Simulation summary

We ran RPBE on diffusion of Ag along the Cu(111)–TaN(0001) coincidence boundary, with N-terminated WC-type TaN (4:3 supercell match, relative rotation 30°, with the strain (-0.6% and -0.6%) applied to TaN) (remark: the same calculation in r2SCAN missed its lab check; an idealized interface) and found that its vacancy-mediated migration barrier of substitutional Ag on Cu sites along [1̄01], as an Ag–vacancy pair is 0.69 eV and its vacancy-mediated migration barrier of substitutional Ag on Cu sites along [12̄1], as an Ag–vacancy pair is 0.69 eV.